Simulation summary

Q: What does r2SCAN give for LiPd7As2 [I4/mmm] (species: O2)?
A: The energy released on O2 uptake is 7.11 eV per molecule and the gravimetric O2 uptake in the first step is 0.9 %.

Q: What does r2SCAN give for AlFe7 [I4/mmm] (species: O2)?
A: The energy released on O2 uptake is 9.92 eV per molecule and the gravimetric O2 uptake in the first step is 5.7 %.

Q: What does r2SCAN give for Nb3Sc2Si3 [Amm2] (species: O2)?
A: The energy released on O2 uptake is 12.49 eV per molecule and the gravimetric O2 uptake in the first step is 4.8 %.

Task: estimate the r2SCAN result for Zr2N [P42/mnm] (species: O2).
Answer: energy released on O2 uptake 11.15 eV per molecule and gravimetric O2 uptake in the first step 8.1 %

Task: estimate the r2SCAN result for NiSi64 [R-3m] (species: O2).
Answer: energy released on O2 uptake 9.06 eV per molecule and gravimetric O2 uptake in the first step 106.9 %